Calculated properties

InAlO₃ in Cm, monoclinic was studied in DFT (PBEsol), where its volume equals 11.1 Å³ per atom. In₂PN in P4̄m2, tetragonal was studied in MACE-MPA-0 (machine-learned potential), where its volume equals 20.5 Å³ per atom.